DFT results

BaGd2S4 [Pnma] | HSE | calculated band gap 2.66 eV
orthorhombic RhPrCa₂ [No. 63] | r²SCAN | volume 30.9 Å³ per atom
trigonal Mn₃Ta [No. 156] | r²SCAN+DMFT at 600 K with a fixed double counting, paramagnetic, with an assumed rate for phonons | resistivity at 600 K by DMFT 105 μΩ cm | Seebeck coefficient at 600 K by DMFT -4.3 μV/K
tetragonal Ba₅Sb₃O [No. 140] | r²SCAN+rVV10 | density 5.35 g/cm³ | energy above competing phases 15 meV/atom | cohesive energy 4.15 eV/atom
cubic calcium titanium trioxide | HSE | calculated band gap 3.41 eV [observed: CaTiO3 (perovskite, Pnma): band gap = 3.5 eV (approximate)]
tetragonal CuSrSF [No. 129] | rev-vdW-DF2 | density 5.02 g/cm³ | energy above competing phases -18 meV/atom
trigonal InNaP₂Se₆ [No. 163] | r²SCAN | bulk modulus 17 GPa
CsZnP [P63/mmc] | DD-r²SCANH with spin-orbit coupling | calculated band gap 1.31 eV